Cr3FeB2 in Fmm2 | MACE-MPA-0 (machine-learned potential) | average volume per atom: 9.2 Å^3/atom
FeCoPt2 in Pmmm | PBEsol | average volume per atom: 13.2 Å^3/atom
SnPt3Te8 in P-3m1 | PBEsol | average volume per atom: 25.5 Å^3/atom
Nb2Mo2Co3 in P3m1 | HISS | average volume per atom: 13.5 Å^3/atom